Simulation summary

Calculations on Sc6SiAs2S3 (C2/m) with r²SCAN yield an elastic stiffness constant C46 of -9.4 GPa.